First-principles data

HSE06 ΔSCF on r²SCAN+rVV10 geometries run on hydroxylated (-111) surface of monoclinic HfO2 with 2.3 terminal and 2.3 bridging OH groups per nm², C atom (in C16H41HfN4; bonded to 2 H, N and C; C-N 1.47 Å, C-C 1.52 Å; one of 5 alike) of reacted Hf(NEt2)4 (turned into C16H41HfN4 (with H from the slab, on O)), at a coverage of 0.57/nm² (remark: not checked against measurements; other products may be lower) finished: core-level C 1s binding-energy shift (relative to C bonded to 2 H, N and C in gaseous Hf(NEt2)4, a mean over 8 such atoms) = -0.46 eV
r²SCAN+rVV10//rev-vdW-DF2 run on reaction N2H4* → 2 NH2* on Ru(10-15) precovered with 2.2 tmm per nm², 1.35 nm² cell, tmm: trimethylenemethane (remark: not checked against measurements; the layer rearranges into a lower form than its reference; the layer has a lower arrangement that the search missed; the search may have missed a lower arrangement of the layer) finished: reaction energy E_rxn, non-interacting separate adsorbates = -2.53 eV
r²SCAN run on gallium zinc oxide (amorphous, 2 Ga per 1 Zn), O atom (bonded to 1 Ga and 2 Zn; 2.62 Å from the defect) at an O vacancy with one H 2.2 Å away (charge -1; as H on metal; the missing O was bonded to 2 Ga and 1 Zn; the metals nearest to the vacant site are Ga at 1.2 Å, Zn at 1.9 Å, Ga at 2.4 Å, Ga at 2.7 Å and Zn at 3.1 Å) (remark: not checked against measurements; a learned potential made the glass; metals trap two of the electrons; without the cell's charged background, about 0.2 eV higher per unit of positive charge; with the core hole its sign may differ) finished: initial-state O 1s core-level binding energy shift relative to the O average in the defect-free film = -0.23 eV, initial-state O 1s core-level binding energy shift relative to the same atom in the defect-free structure = 0.16 eV
rev-vdW-DF2 with HSE06 band edges run on Bi3SbTe6 (R-3m), F on Te's site, an ordered alloy, on the 3a site with 6 Bi neighbours at a mean 3.26 Å, with the pure elements as reservoirs (remark: not checked against measurements) finished: ΔHf (EF = E_VBM + Eg/2) = -1.91 eV, lowest-formation-energy charge state at midgap = 1 e
HSE06-D3(BJ)//r²SCAN+rVV10 run on α-cristobalite SiO2(101) with 4.9 single silanols per nm², reaction O-SiH2(NHtBu)* + NH2 → O-SiH(NHtBu)* + NH3 (hydrogen abstraction by a radical; following O-H* + SiH2(NHtBu)2 → O-SiH2(NHtBu)* + tBuNH2; the grafted Si is bonded to one O of the surface), 1.63 nm² cell (remark: not checked against measurements; depends by tenths of an eV on whether the radical is hydrogen-bonded; depends on whether the radical takes a hydrogen bond) finished: activation energy Ea measured from the adsorbed state = 0.43 eV, energy of the transition state with respect to the infinitely separated reactants = -0.07 eV, reverse activation energy relative to the adsorbed products = 1.41 eV, overall barrier for reaction and desorption, taken as the largest uphill energy difference from any earlier to any later state = 0.62 eV
LAK on r²SCAN geometries run on In-Ga-Zn oxide (amorphous, 2:3:1 metal atomic ratio), Zn atom (bonded to 4 O; to 5 O without the defect; 3.39 Å from the defect) at interstitial H (charge -1; as H on metal; nearest metals Ga at 1.7 Å, Zn at 1.8 Å, Ga at 2.7 Å, Ga at 3.1 Å and In at 3.2 Å) (remark: such values missed their lab check; a learned potential made the glass; usually not the lowest form at this charge) finished: QCC C_Q for Zn-67 = 27.0 MHz
r²SCAN on r²SCAN+rVV10 geometries run on amorphous TeO2, reaction Te-O + HF → Te-F + H-O of one molecule with one Te-O bond, at one 1.99 Å bond picked as typical, with the attacked Te bonded to 4 O, and the leaving O to 2 Te at an angle of 126° to the bond (remark: the same calculation in r2SCAN+rVV10 missed its lab check on reaction energies; a learned potential made the glass; other bonds change too; the molecule splits at another bond first; the attacked bond doesn't fully break) finished: reaction energy relative to the gas-phase molecule and the pristine glass (negative = exothermic) = 0.63 eV
LAK on r²SCAN geometries run on In-Ga-Zn oxide (amorphous, 5:1:3 metal atomic ratio), O atom (bonded to 1 In and 2 Ga; 3.46 Å from the defect) at interstitial H (charge -1; as H on metal; nearest metals Zn at 1.7 Å, In at 1.9 Å, In at 2.7 Å, In at 3.3 Å and Ga at 3.3 Å) (remark: such values missed their lab check; a learned potential made the glass; usually not the lowest form at this charge) finished: C_Q(¹⁷O) = 5.07 MHz